Calculated properties

At the PBEsol on HSE06 geometries level, a Sr_Hf-Ta_Hf pair in monoclinic hafnium(IV) oxide (charge -2, spin 1/2, about C1 symmetry, nucleus: O with 1 Ta at 2.04 Å and 2 Hf at 2.06 to 2.12 Å, 2.04 Å from the atom with the most spin) shows a ¹⁷O hyperfine coupling (Axx + Ayy + Azz)/3 of 3.44 MHz, a ¹⁷O anisotropic hfi parameter (A∥ − a)/2 of -2.97 MHz and a N↑ − N↓ in the atom's Voronoi cell of 0.038 electrons.
At the DD-PBE0 on HSE06 geometries level, an Al_Zr-H_i pair in monoclinic zirconium(IV) oxide (#14) (charge +1, spin 1/2, about C1 symmetry, nucleus: O with 1 Al at 1.98 Å and 3 Zr at 2.22 to 2.70 Å, 2.47 Å from the atom with the most spin) (remark: a lower, rearranged state exists) shows a ¹⁷O hyperfine coupling (Axx + Ayy + Azz)/3 of -20.4 MHz, a ¹⁷O anisotropic hfi parameter (A∥ − a)/2 of -21.4 MHz and a N↑ − N↓ in the atom's Voronoi cell of 0.130 electrons.